Calculated properties

With r²SCAN+rVV10, we obtain for C15H10ClFO (P-1, No. 2) a hole effective mass at 15° from the b axis of 2.4 m_e, a m* of holes at 30° from the normal to (100) of 8.9 m_e and a mh* at 14° from [1−11] of 28 m_e.
With r2SCAN meta-GGA, we obtain for BeLuKF6 (P21/m, No. 11) a hole mass along the b-axis of 12 m_e and a hole effective mass along the c axis of 25 m_e.
With r2SCAN meta-GGA, we obtain for Pr2Si2O7 (P21/c) a m* of holes at 32° from the normal to (100) of 6.4 m_e, a hole mass along the b-axis of 7.2 m_e and a mh* at 15° from [10−1] of 22 m_e.
With r2SCAN meta-GGA, we obtain for RbBrF2 (R-3m, No. 166) an in-plane (ab) hole effective mass of 5.3 m_e and a hole effective mass along the c axis of 6.9 m_e.